DFT results

We ran MACE-MPA-0 (machine-learned potential) on theta-TaN [P-6m2] and found that its E_form is -1.1 eV/atom. Experimentally, TaN (phase not stated) has a formation enthalpy of -252.3 kJ/mol, or -1.307 eV/atom (298 K).
We ran DFT-PBEsol on a neutral N vacancy (site 1 of 3) in HfTi4N5 [R-3m] (40-atom cell) and found that its D(E) averaged from about 0.4 eV below to about 0.4 eV above E_F is 0.394 states/eV per atom.